We ran HSE06 ΔSCF on r2SCAN+rVV10 geometries on a C atom (in C6H16N2Ti; bonded to 3 H and N; 2.2 Å above the adsorbate-free surface's top heavy atom) of the adsorbed product of the step O-H* + O-Ti(NEtMe)3* → (O)2Ti(NEtMe)2* + HNEtMe (earlier: Ti(NEtMe)4 binds at O-H and loses NEtMe as HNEtMe) on hydroxylated anatase TiO2(001) surface (4.7 terminal OH/nm²) (coverage 0.78 per nm²) (remark: not checked against measurements; the real surface's full reconstruction is left out; the product may have lower forms) and found that its core-level C 1s binding-energy shift (relative to C bonded to 3 H and N in gaseous Ti(NEtMe)4, a mean over 4 such atoms) is -0.18 eV.
When a C atom (in C3H7O; bonded to 3 H and C; one of 2 alike) of reacted iPrOH (split into C3H7O (on Si) and H (on O)) on SiO2 (amorphous, dried, strained and exposed Si, free OH: 1.4/nm²) (coverage 0.69 per nm²) is calculated with PBEsol ΔSCF on r2SCAN+rVV10 geometries (remark: not checked against measurements; one small patch, and a learned potential made the glass; the surface is metastable, as it has a lower form; other products may be lower), the core-level C 1s binding-energy shift (relative to C bonded to 3 H and C in gaseous iPrOH, a mean over 2 such atoms) is -0.29 eV.
When a C atom (bonded to 2 H, N and C; one of 8 alike) of intact adsorbed Hf(NEt2)4 on clean (0001) surface of ruthenium (coverage 0.63 per nm²) is calculated with RPBE ΔSCF on r2SCAN+rVV10 geometries (remark: not checked against measurements), the core-level C 1s binding-energy shift (relative to C bonded to 2 H, N and C in gaseous Hf(NEt2)4, a mean over 8 such atoms, after adding the adsorbate-free surface's work function) is -0.19 eV.
When a C atom (in C3H7O; bonded to H, O and 2 C) of the adsorbed product of the step Ti(OiPr)4 → Ti(OiPr)3* + OiPr* on clean m-HfO2(-111) (coverage 0.76 per nm²) is calculated with PBEsol ΔSCF on r2SCAN+rVV10 geometries (remark: not checked against measurements; the product may have lower forms), the core-level C 1s binding-energy shift (relative to C bonded to H, O and 2 C in gaseous Ti(OiPr)4) is -0.53 eV.